DFT (PBEsol) run on SrCuO4 (P-1), (001) surface, 18.4 Å film finished: surface energy = 0.60 J/m2
DFT (r2SCAN) run on VPt4 (I4/m), (110) surface, 13.0 Å film finished: surface energy = 2.31 J/m2
DFT (PBEsol) run on Ti2AgCu3 (P3m1), (11-20) surface, 4.0 Å film finished: surface energy = 1.62 J/m2
SevenNet-l3i5 (machine-learned potential) run on YMoN3 (Pmc21), (110) surface, 12.1 Å film finished: surface energy = 0.75 J/m2
PET-OMat-S (machine-learned potential) run on SnHg3S4 (I-42m), (100) surface, 9.0 Å film finished: surface energy = 0.20 J/m2
DFT (PBEsol) run on Hf2CSb (P63/mmc), (11-20) surface, 5.1 Å film finished: surface energy = 2.05 J/m2
DFT (PBEsol) run on MgSc4Ag (P4/mmm), (110) surface, 9.2 Å film finished: surface energy = 1.13 J/m2
r²SCAN+SOC run on NbPtGe (Pnma), (010) surface, 7.9 Å film finished: surface energy = 2.01 J/m2
PBEsol+U run on AgCoF4 (Cmmm), (010) surface, 7.2 Å film (remark: not the ground state) finished: surface energy = 0.25 J/m2
DFT (PBEsol) run on Sr2ZrSnO6 (P21/c), (010) surface, 8.7 Å film finished: surface energy = 1.29 J/m2
DFT (r2SCAN) run on AgSbS2 (Pnma), (010) surface, 9.6 Å film finished: surface energy = 0.21 J/m2
DFT (PBEsol) run on Ir3Co (I4/mmm), (100) surface, 7.5 Å film finished: surface energy = 3.29 J/m2
PET-OMAD-S (machine-learned potential) run on Sc2AuAl3 (P63/mmc), (10-10) surface, 4.6 Å film finished: surface energy = 1.35 J/m2
PET-MAD-S 1.6 (machine-learned potential) run on Ba2GeNAs (P21/m), (010) surface, 8.4 Å film finished: surface energy = 0.45 J/m2
hybrid DFT (HSE06) run on hexagonal PdTe, (10-10) surface, 14.4 Å film (remark: doubtful: it includes the strain energy of another functional's geometry) finished: surface energy = 0.40 J/m2
r²SCAN+D3(BJ)-ATM run on NaAg2AsO4 (I-42m), (100) surface, 4.9 Å film finished: surface energy = 0.74 J/m2